DFT results

Formula	Space group	System	Method	Remark	Result
SrY2O4	Cmcm	Zr on Y's site	r2SCAN with HSE06 band edges	further charges may be stable	unpaired-spin count for q = +1 0.00; unpaired-spin count for q = 0 1
zinc-blende gallium phosphide	-	magnesium-cadmium pair (MgGa–CdGa)	HSE06	-	(-/0) thermodynamic transition level above the valence band edge 0.07 eV; (-/0) thermodynamic transition level below the conduction band edge 2.16 eV; (2-/-) thermodynamic transition level above the valence band edge 0.48 eV; (2-/-) thermodynamic transition level below the conduction band edge 1.76 eV
trigonal Mg2 N2 Sr1	P-3m1, no. 164	nitrogen vacancy (VN)	r2SCAN with HSE06 band edges	further charges may be stable	emission bandwidth at room temperature for electron capture by a center of charge +2 0.47 eV
cubic Mg3 Se4 Zn1	P-43m, no. 215	magnesium vacancy (VMg)	r2SCAN+rVV10 with HSE06 band edges	further charges may be stable	(2-/-) thermodynamic transition level above the valence band edge 1.91 eV; (2-/-) thermodynamic transition level below the conduction band edge 1.34 eV
cubic BAs	F-43m	C on As's site next to Si on As's site	HSE06	shallow levels aren't counted	sole stable charge state q -2 e
La2TeS2	P-3m1	(10-10) surface, ending in half a plane of Te over LaS, from the bulk band edges	r2SCAN+rVV10	-	CBM depth below vacuum 3.50 eV
tetragonal strontium titanate	-	ruthenium hopping between interstitial positions, +1 charge state, unpaired electrons: 1	HSE06	The search reached its limit of time before it had tried every likely hop, so a lower path is likelier than usual; The lowest form's or the saddle's largest moves, in the smaller cell and then in HSE06, add up to over 0.8 Å, so HSE06's value is less sure; this method missed its lab check	barrier to long-range migration in 3D 2.13 eV
orthorhombic Cr1 Cu1 S4 Sn1	Imma, no. 74	(001) slab, Cu termination above Cr2S4, from the bulk band edges	r2SCAN	-	E_vac − E_VBM 5.45 eV